crystal  space group  method  calculated band gap [eV]
Mg6Al2B6O5  R-3m, no. 166  DFT-PBE  0.0